Computed values

Formula; Symmetry; Case; Functional; Remark; Result
NbMoN; P4/nmm, No. 129; (110) face, 8.7 Å film; DFT-PBEsol; -; N(E) within ~0.2 eV of E_F 0.488 states/eV per atom
TiFeCoSn; F4̄3m, No. 216; (110) face, 6.3 Å film; DFT-PBEsol; doubtful; WF 4.5 eV
La₆Ir₂CoAu; R3, No. 146; palladium at the gold position, 1 in 4; PET-MAD-S 1.6 (machine-learned potential); -; substitution energy E_sub 0.0 eV
V₄MnAl; P4/mmm, No. 123; -; DFT-r2SCAN; -; N(E) within ~0.4 eV of E_F 1.075 states/eV per atom
Na2CdSTe; P3m1; (11-20) surface, 9.1 Å film; DFT-r2SCAN; -; VBM depth below vacuum 4.9 eV
Sc₄WRu₅; P4/mmm, No. 123; neutral tungsten-on-ruthenium antisite (site 1 of 3), 40-atom cell; DFT-r2SCAN; -; N(E) within ~0.4 eV of E_F 0.641 states/eV per atom
BaIn₃Bi; -; film, in (100) orientation,, about 7 Å thick, with Al for the outermost In; DFT-HSE06; doubtful; N(E) within ~0.2 eV of E_F 0.665 states/eV per atom
LaNiBi; F4̄3m, No. 216; (110) face, 11.7 Å film; rMS-RPBEl; -; VBM depth below vacuum 3.2 eV
LaScNi2Si2; P-3m1; (11-20) surface, 4.1 Å film; HISS; -; WF 3.4 eV
Hf2TiTe6; R-3; sheet, 2 layers; r²SCAN+D3(BJ)-ATM+SOC; doubtful; WF 4.8 eV
Au₇Cd₂Ag; Cm, No. 8; -; DFT-r2SCAN; -; V/N 18 Å³/atom
Ti₃CuZn₂; P4/mmm, No. 123; -; PET-OMat-S (machine-learned potential); doubtful: the cell is unstable against strain in DFT; "elastic modulus C44 82.26 GPa; Poisson's ratio (Hill) 0.364"